Simulation summary

We ran r2SCAN+rVV10 on B2AsP in P-4m2 and found that its atomic volume is 13 A^3/atom. When Pr7Hf3H3Se15 in P6_3/m is calculated with DFT-r2SCAN, the enthalpy of formation is -1.7 eV per atom. We ran DFT-HSE06 on LiZn3S3Cl in Pmn2_1 and found that its calculated band-gap energy is 3.7 eV. When Si3As4O12 in I-43d is calculated with DFT-r2SCAN, the net magnetization is 0.0 μB/atom. We ran DFT-r2SCAN on the (0001) surface of Mn2Co12Ir12B in P3 and found that its surface formation energy is 2.1 J/m^2. When Cd5Al4S11 in C2 is calculated with r2SCAN+rVV10, the incompressibility is 47 GPa. We ran DFT-r2SCAN on Sr2Mg2ON2 in R-3m and found that its mass per unit volume is 4.20 g/cm³, its decomposition energy ΔEd (compound minus competing phases) is 0 meV/atom and its cohesive energy of the solid is 4.25 eV per atom. When Ti3Hg2C2 in R-3m is calculated with DFT-r2SCAN, the incompressibility is 136 GPa. When SrCe2O4 in Fd-3m is calculated with DFT-HSE06, the calculated Eg^dir is 2.47 eV and the calculated band gap with SOC is 2.44 eV. When F incorporated on the O sublattice in K2BaOTe in Imma is calculated with a hydrogen-like model (on r2SCAN's band mass) (remark: a hydrogen-like estimate), the dopant donor ionization energy EC − ED is 0.02 eV and the ionisation energy of the defect's deepest level with respect to the closer band edge is 0.02 eV. We ran r2SCAN+rVV10 on AsSe2 in C2/m and found that its atomic volume is 25 A^3/atom. We ran DFT-r2SCAN on LuPd2 in I4/mmm and found that its net magnetization is 0.0 μB/atom. When Ti5SbSe3 in Cm is calculated with r2SCAN+D3, the G-modulus is 43 GPa and the Young's modulus of elasticity is 107 GPa. When KCa5Sb3 in P4/nmm is calculated with r2SCAN+rVV10, the incompressibility is 30 GPa. We ran DFT-HSE06 on YWO4 in Cmmm and found that its enthalpy of formation is -2.7 eV per atom. We ran DFT-r2SCAN on α-Ta5Si3 in I4/mcm and found that its mass per unit volume is 13.00 g/cm³, its decomposition energy ΔEd (compound minus competing phases) is -61 meV/atom, its cohesive energy of the solid is 7.39 eV per atom and its DOS(EF) is 0.33 per eV per atom. In the lab, it shows a density of 13.06 g/cm³ (given as specific gravity). We ran DFT-r2SCAN on Cs2Li2SeS (110) in Pmma and found that its semilocal ionization energy is 3.83 eV and its electron affinity at the semilocal level is 0.92 eV. We ran r2SCAN+rVV10 on Hg3CdO4 in C2 and found that its incompressibility is 57 GPa. When ScNi2P2 in Pnma is calculated with DFT-r2SCAN, the G-modulus is 52 GPa and the Young's modulus of elasticity is 139 GPa. We ran DFT-PBEsol on KPd4CdB2 in I-42m and found that its atomic volume is 19 A^3/atom. When Li17MnTiTa17O36 in Cm is calculated with HSEsol, the atomic volume is 9 A^3/atom. When Cr2Si9C9P4 in R3m is calculated with DFT-r2SCAN, the net magnetization is 0.0 μB/atom. When zincblende MgSe is calculated with DFT-HSE06, the calculated band-gap energy is 3.6 eV. Measurements on it find a band gap of 4.05 eV (zinc blende, 300 K). We ran DFT-r2SCAN on LiVMoO6 in P-1 and found that its G-modulus is 37 GPa and its Young's modulus of elasticity is 95 GPa.